compound	case	functional	remark	result
N on O's site in amorphous In-Zn oxide (In:Zn = 5:1)	at an O site originally bonded to Zn at 2.07 Å, In at 2.16 Å, In at 2.19 Å, In at 2.33 Å	DD-PBE0	a learned potential made the glass; not checked against measurements, and a related check on crystals missed; a single hole may be bound too weakly; one site in one model; includes a lasting rearrangement of the glass	(+1/0) CTL below the CBM 0.22 eV; (+1/0) CTL above the VBM 2.32 eV
nitrogen incorporated in place of oxygen in an amorphous In-Zn-O network (In-to-Zn ratio of 1 to 2)	where the host O had one 1.96 Å bond to Zn and three bonds to In of 2.22, 2.23 and 2.26 Å	DFT-HSE06	a learned potential made the glass; not checked against measurements, and a related check on crystals missed; a single hole may be bound too weakly; one site in one model	(+1/0) CTL below the CBM 0.86 eV; (0/-1) CTL below the CBM 0.89 eV; (+1/0) CTL above the VBM 1.13 eV; (0/-1) CTL above the VBM 1.10 eV
oxygen vacancy (V_O) in amorphous indium gallium oxide with In:Ga = 3:1	model 2 (180 atoms/cell)	HSE06 (relaxed in HSE06)	a learned potential made the glass; not checked against measurements; the RPA puts such levels lower in energy	energy separation E_C − E_T for the +2/0 transition between the lowest-energy sites of the two charge states -0.48 eV
substitutional F at the O site in a-InGaZnO with In:Ga:Zn = 2:1:3	at the oxygen site bound to zinc at 1.85 and 2.10 Å and to indium at 2.15 Å before defect formation	DFT-HSE06	a learned potential made the glass; not checked against measurements; one site in one model; includes a lasting rearrangement of the glass	(+1/-1) CTL below the CBM -1.21 eV